{"compound": "Rh7Sn3 intermetallic", "space_group": "#12", "method": "DFT-r2SCAN", "minimum first-shell coordination distance d_min of Sn [Å]": 2.633, "maximum distance from Sn to its first-shell neighbors [Å]": 3.199}
{"compound": "SnGeSi4N8", "space_group": "Pm", "method": "DFT-r2SCAN", "minimum first-shell coordination distance d_min of Sn [Å]": 1.941, "maximum distance from Sn to its first-shell neighbors [Å]": 2.018}
{"compound": "Pb4SnSe3Te2", "space_group": "#160", "system": "+1.5% biaxial strain in the (11-20) plane", "method": "DFT-r2SCAN", "remark": "doubtful: the cells may differ in a second way, such as a distortion that only some of them made, so their differences needn't come from the stated change", "minimum first-shell coordination distance d_min of Sn [Å]": 2.823, "maximum distance from Sn to its first-shell neighbors [Å]": 3.425, "relative change in the (11-20) interplanar spacing [%]": -0.756}
{"compound": "tin germanide Sn3Ge2", "space_group": "#8", "method": "DFT-r2SCAN", "minimum first-shell coordination distance d_min of Sn [Å]": 2.806, "maximum distance from Sn to its first-shell neighbors [Å]": 3.600}
{"compound": "ZrSnSSe3", "space_group": "#8", "method": "r²SCAN+D3(BJ)", "minimum first-shell coordination distance d_min of Sn [Å]": 2.618, "maximum distance from Sn to its first-shell neighbors [Å]": 2.775}
{"compound": "Sn3PbO8", "space_group": "Pm", "method": "DFT-r2SCAN", "minimum first-shell coordination distance d_min of Sn [Å]": 2.081, "maximum distance from Sn to its first-shell neighbors [Å]": 2.312}
{"compound": "tantalum tin oxide Ta2SnO6", "space_group": "#12", "method": "DFT-r2SCAN", "minimum first-shell coordination distance d_min of Sn [Å]": 2.469, "maximum distance from Sn to its first-shell neighbors [Å]": 2.497}
{"compound": "Y4CoNi3Sn2 intermetallic", "space_group": "#8", "method": "DFT-r2SCAN", "minimum first-shell coordination distance d_min of Sn [Å]": 2.746, "maximum distance from Sn to its first-shell neighbors [Å]": 2.779}
{"compound": "Si5Ge3Sn2", "space_group": "#8", "method": "DFT-r2SCAN", "minimum first-shell coordination distance d_min of Sn [Å]": 2.585, "maximum distance from Sn to its first-shell neighbors [Å]": 2.637}
{"compound": "lead titanium tin oxide Pb3Ti2SnO9", "space_group": "#8", "method": "DFT-r2SCAN", "minimum first-shell coordination distance d_min of Sn [Å]": 2.007, "maximum distance from Sn to its first-shell neighbors [Å]": 2.163}